Simulation summary

At the GW (G0W0@HSE06) level, C6Br4O6Ru2 in C2/m, monoclinic (under 4 GPa) shows a calculated band gap of 4.8 eV.
At the optB88-vdW level, MgIn2HfO6 in R-3, rhombohedral (uniaxially strained by -1% along [1-100]) shows a calculated band gap of 2.7 eV.
According to HSE06, TiFePtZn in F-43m, cubic (remark: doubtful) has a calculated band gap of 0.7 eV.
At the GGA-PBEsol level, Al7P2As3Bi2 in R3m, rhombohedral ((0001) in-plane biaxial strain of +1.6%) shows a calculated band gap of 0.0 eV.
At the GW (G0W0@HSE06) level, ordered SnSe0.5Te0.5 in Pmn21, orthorhombic (uniaxially strained by +1.6% along [100]) shows a calculated band gap of 0.8 eV.
At the v2-sregTM level, Ti5Si in R32 (at 5 GPa) shows a calculated band gap of 0.0 eV.
According to HSE06, SiSb2Te4 in R-3m, rhombohedral (R-3m ordered phase, 20% dissimilar pairs) has a calculated band gap of 0.0 eV.
According to LDA, TiSe5 in Cmcm has a calculated band gap of 0.0 eV.